[BEEF-vdW] Zn2Au4YMg(11-20) surface (R-3m), 11.2 Å thick layer: work function = 4.4 eV
[rev-vdW-DF2] Al4Ni2Co(0001) surface (R-3m), 12.9 Å thick layer: work function = 4.4 eV
[DFT-r2SCAN] AuRh2Hf2(100) surface (P4/mbm), 3.7 Å thick layer: work function = 4.5 eV
[DFT-HSE06] HfZrN2 (P63/mmc), (11-20) surface, 7.9 Å film: work function = 3.4 eV
[HISS] ZnAu2Y3, (110)-cut slab, film thickness ~13 Å: work function = 3.5 eV
[HSE12s] Ir5Cr, (10-10)-cut slab, t_film ≈ 12 Å, surface ∥ parent {11-20}_hex: work function = 4.8 eV
[DFT-PBEsol] Pt3V, (001)-cut slab, approximately 9 Å in thickness, {0001}-oriented in the parent hexagonal frame, palladium in place of the outermost platinum: work function = 5.0 eV
[DFT-r2SCAN] CuAgW(100) surface (I4mm), 10.9 Å thick layer: work function = 4.4 eV
[DFT-PBEsol] Sn2CuAu(11-20) surface (R-3), 11.0 Å thick layer: work function = 4.4 eV
[DFT-r2SCAN] hexagonal close-packed tin(11-20) surface, 11.8 Å thick layer: work function = 4.2 eV; vs lab value: Sn (γ): work function 4.38 eV (outgassed surface, photoelectric threshold)
[GAM] BaCu2Si (Pmmn), (100) surface, 8.3 Å film: work function = 2.8 eV
[DFT (LDA)] Ga5ZnAg6(010) surface (C2/m), 8.7 Å thick layer: work function = 4.5 eV
[DFT-HSE06] W4TaTi3(010) surface (Cmm2), 9.0 Å thick layer: work function = 4.8 eV
[HISS] ordered Ta0.5Nb2.5W(100) surface (I4/mmm), 4.6 Å thick layer: work function = 4.6 eV
[mBEEF] Ge2Te3(11-20) surface (R-3m), 6.1 Å thick layer: work function = 5.1 eV
[HISS] Rh3Hf2Y(110) surface (P4/mmm), 9.1 Å thick layer: work function = 3.9 eV
[DFT-r2SCAN] ScYGe2(110) surface (Pmc2_1), 9.4 Å thick layer: work function = 3.0 eV
[vdW-DF3-opt2] Hf2RuRh (P4/mmm), (110) surface, 9.1 Å film: work function = 4.5 eV
[DFT-HSE06] Nb4TaSe2S2(001) surface (C2/m), 6.9 Å thick layer: work function = 3.5 eV
[MS1] Ag4HfSc(101) surface (P4/mmm), 13.0 Å thick layer: work function = 4.3 eV
[r2SCAN+rVV10] AgLa2Si(010) surface (P2_1/m), 8.8 Å thick layer: work function = 2.9 eV
[DFT-r2SCAN] Al4Ni5Sc(110) surface (P4/mmm), 4.1 Å thick layer: work function = 4.4 eV
[DFT-r2SCAN] Cu2CaP2(100) surface (P4/nmm), 4.0 Å thick layer: work function = 4.1 eV
[DFT-r2SCAN] Ta2WMo (P4mm), (110) surface, 6.8 Å film: work function = 4.7 eV
[DFT-HSE06] InAu3Mg4(10-10) surface (R-3m), 5.4 Å thick layer (remark: doubtful: the cells may differ in a second way, such as a distortion that only some of them made, so their differences needn't come from the stated change): work function = 4.0 eV
[DFT-PBEsol] PtTa2Se6, W substituting for Ta in a sheet, 1 in 6 (remark: doubtful): work function = 4.8 eV
[r2SCAN+SOC] PaO2 (Fm-3m), (110) surface, 5.7 Å film: work function = 2.1 eV
[DFT-HSE06] Hf4ZnGa (P4/mcc), (101) surface, 6.1 Å film: work function = 3.8 eV
[DFT-HSE06] Co2IrW(110) surface (Cmcm), 9.1 Å thick layer (remark: doubtful): work function = 4.7 eV
[DFT-HSE06] V4W5 (I4/mmm), (100) surface, 9.2 Å film: work function = 3.4 eV
[DFT-HSE06] CaPdNiP2, (100) film, about 8 Å thick, with La for the outermost Ca: work function = 3.6 eV
[DFT-r2SCAN] RhTiAs(110) surface (F-43m), 6.2 Å thick layer: work function = 4.1 eV